## β-UCdO₄, neutral vacant U site, 24-atom cell, from the pure elements
HSE06 results
remark: doubtful: it includes the strain energy of another functional's geometry
E_f: 24.14 eV

## CdSnSe2 (P-1), neutral Sn interstitial, 24-atom cell, from the pure elements
optB86b-vdW results
remark: doubtful: it includes the strain energy of another functional's geometry
E_f: 2.34 eV